| crystal | case | method | remark | saddle-point energy with respect to the gaseous reactant [eV] |
|---|---|---|---|---|
| HBr(ads) → Br(ads) + H(ads) on Mo(110) with 6.2 Br atoms per nm² preadsorbed | slab cell with a surface area of 1.12 nm² | optB88-vdW//rev-vdW-DF2 | the same calculation in rev-vdW-DF2 missed its lab check on clean surfaces' barriers; any barrier to entering the layer is left out; the saddle is mainly another motion than the bond's breaking | -0.43 |